dissociation of adsorbed HCl into Cl* and H* on Mo(110) at a Cl precoverage of 5.3 nm⁻² (A = 1.12 nm²) was studied in RPBE//rev-vdW-DF2 (remark: the layer rearranges into a higher form than its reference, and a lower one may exist; the saddle is mainly another motion than the bond's breaking), where its Ea,rev (from separately adsorbed products) equals 1.88 eV.
Within rev-vdW-DF2, the splitting of surface-bound Si₂H₆ into 2 surface-bound SiH₃ fragments on rhodium(111) with a pre-existing chlorine coverage of 6.0 atoms per nm² (A = 1.01 nm²) (remark: this method missed its lab check on clean surfaces' barriers; a bond is so stretched that an adsorbate may be little more than its pieces; an adsorbed state may be short-lived; the path may rise further; only an estimate, as no saddle converged; further bonds break past the saddle) is found to have an Ea,rev (from separately adsorbed products) of 3.27 eV.
Within RPBE//rev-vdW-DF2, the reaction HCl* → Cl* + H* on Al-terminated θ-CuAl2(001) precovered with 5.5 Cl per nm² (A = 1.46 nm²) is found to have an Ea,rev (from separately adsorbed products) of 1.09 eV.
the reaction Si2H6* → 2 SiH3* on Si-terminated C54-TiSi2(111) precovered with 4.4 CH3CH(CH3)O per nm² (A = 1.36 nm²) was studied in RPBE//rev-vdW-DF2 (remark: the surface itself rearranges; an adsorbed state may be short-lived; the layer has a lower arrangement that the search missed; counts from the reactant's rearranged layer; the top may be too high, as its layer is in a higher form than the reactant's; the search may have missed a lower arrangement of the layer; only an estimate, as no saddle converged), where its Ea,rev (from separately adsorbed products) equals 0.22 eV.